{"compound": "HfO2", "space_group": "Pca21", "system": "F on O's site next to La on Hf's site, charge -1, spin 1/2, on the O site with 3 Hf at a mean 2.10 Å, about C1 symmetry, nucleus: F with 2 Hf at 2.15 to 2.17 Å and 1 La at 2.47 Å, part of the defect, 2.15 Å from the atom with the most spin", "method": "r2SCAN on HSE06 geometries", "remark": "this charge is never the stable one; the electron may be partly the host's own", "site spin magnetisation (Voronoi-cell integration) [electrons]": 0.007}
{"compound": "4H-carborundum", "space_group": "P6_3mc", "system": "complex formed by a Cl substitutional on C and the F interstitial (Cl_C–F_i), 4H polytype, charge -1, spin 1/2, on the hexagonal site of C, about C1 symmetry, nucleus: F with 1 Si at 1.77 Å, part of the defect, 2.84 Å from the atom with the most spin", "method": "HSE06 hybrid DFT", "site spin magnetisation (Voronoi-cell integration) [electrons]": 0.004}